DFT results

lead oxide PbO₂ (I4₁/amd), -1.5% (100) biaxial strain by PBEsol (remark: doubtful: the gap is so narrow that the bands may be crossed or inverted) => theoretical band gap 0.01 eV [experiment: unstrained PbO2 (β, P42/mnm): optical gap = 1.7 eV]
Si₂CSn (Fmm2), +2.4% (001) biaxial strain by r²SCAN => theoretical band gap 0.00 eV
cobalt germanide CoGe₂ (I4/mcm) by HSE06 => theoretical band gap 0.00 eV [experiment: CoGe2 (phase not stated): band gap = 0 eV (metallic, no gap)]
copper silver aluminum selenide CuAgAl₂Se₄ (I-4) by HSE06 => theoretical band gap 2.24 eV